According to BEEF-vdW, a (100)-oriented NiCaSi₃ surface (I4mm, tetragonal) (6.1 Å thin film) (remark: doubtful: it includes the strain energy of another functional's geometry) has a surface formation energy of 1.0 J/m^2.
At the PBEsol+DMFT level, Ti5VAg8 (Cmmm) (remark: not the ground state) shows a calculated E_gap of 0.0 eV.
According to DFT (r2SCAN), a neutral Zr vacancy in CrZrCN (R3m) (28-atom cell) (remark: not the ground state) has a density of states within about 0.4 eV of the Fermi energy of 0.322 states/eV per atom, a near-E_F spin polarization of 70.60 %, a total spin magnetic moment of the cell of 16.47 Bohr magnetons and a maximum site-projected spin moment of 2.518 Bohr magnetons.
At the MACE-MPA-0 (machine-learned potential) level, CaTa2NbO8 (Cm) shows an E_f of -3.0 eV atom⁻¹.